Simulation summary

Formula, Symmetry, Theory, Result
BCsNa2O11P2Y2, Cmcm, r²SCAN shifted to the HSE06 gap, threshold energy for direct absorption of 1 per micrometer 7.56 eV; theoretical absorption onset relative to the band gap 0.82 eV; threshold energy for direct absorption of 10 per micrometer 7.94 eV; optical absorption coefficient for vertical transitions at a wavelength of 589 nm 0.00 per μm; ideal solar cell efficiency for a 0.5 μm thick absorber with direct absorption only 0.0 %
B6Nb2Ti, P6/mmm, r2SCAN meta-GGA, first-neighbor distance r(B–B) 1.76 Å; nearest-neighbour Ti–B distance 2.41 Å; nearest-neighbour Nb–B distance 2.43 Å
B18Ba2Sr, P4/mmm, r2SCAN meta-GGA, atomic volume 10.9 A^3/atom
Cl2La2MgN2, I4/mmm, r2SCAN meta-GGA, atomic volume 18.7 A^3/atom
PSi3Te3Y8, R-3m, r²SCAN+rVV10, unscreened Drude plasma energy 2.18 eV; lowest bare plasma energy over all polarisations 1.84 eV; lowest bulk plasmon energy 15.01 eV; opaque-surface solar absorptance α_sol 62 %; visible light transmission (VLT) through a 10 nm film 44 %; spectral width of the hyperbolic regime 0.00 eV
LiC3O3N3H3Cl, R3m, r²SCAN+rVV10, electron effective mass for density of states calculations 7.7 m₀; effective density of states at the conduction band edge at 300 K 5.4e+20 cm^-3; CB1–CB2 separation 0.10 eV; hole effective mass mh* 6.2 m₀; effective hole mass for density of states calculations 7.5 m₀; 300 K effective density of valence-band states NV 5.2e+20 cm^-3
B2K2O6Sn, R-3m, r2SCAN meta-GGA, EFG Vzz (B) 2.73 ×10²¹ V/m²; quadrupole asymmetry parameter for boron 0.00; magnitude of CQ(B) 2.68 MHz; frequency of the uppermost B NQR line 1.34 MHz; EFG Vzz (O) -9.51 ×10²¹ V/m²; quadrupole asymmetry parameter for oxygen 0.93
Eu2OP2Sr2, I4/mmm, HSE06 hybrid DFT, theoretical min. direct gap 0.52 eV
C10H8N2O4, C2/c, r²SCAN+rVV10, energy spacing of the two uppermost valence bands 0.00 eV
Ti3Pt, Pm-3n, r2SCAN meta-GGA, ⟨q_Bader⟩(Ti) 0.93 e; ⟨q_Bader⟩(Pt) -2.80 e
Cl4InK2Na, P2/m, r²SCAN+rVV10, "number of electrons in occupied 3p states per K atom 6.0; potassium 3p band centre (filled states only, valence band top at zero) -12.93 eV; number of electrons in occupied 5s states per In atom 1.9; indium 5s band centre (filled states only, valence band top at zero) -2.06 eV; number of electrons in occupied 5p states per In atom 0.8; number of electrons in occupied 3p states per Cl atom 5.7"
Pd4ScSn, C2/m, r2SCAN meta-GGA, ⟨q_Bader⟩(Sc) 1.65 e; ⟨q_Bader⟩(Pd) -0.55 e; ⟨q_Bader⟩(Sn) 0.55 e
AuCs2CuH6, I4/mmm, r2SCAN meta-GGA, electron effective mass 0.56 m₀
Cl2Fe2O4Sr3, I4/mmm, r²SCAN+U, elastic stiffness C11 171 GPa; elastic stiffness C12 93.8 GPa; elastic stiffness C13 34.7 GPa; elastic stiffness C33 81.8 GPa; elastic stiffness C44 32.3 GPa; elastic stiffness C66 86.5 GPa
EuKNaO5Ta, P4/nmm, r2SCAN meta-GGA, ΔE to next VB (same spin) 0.00 eV
F6FeRh, P-31c, r²SCAN+U, 300 K effective density of valence-band states NV 8.8e+20 cm^-3; ΔE to next VB (same spin) 0.00 eV; E_VBM − E_VBM(opposite spin) 0.08 eV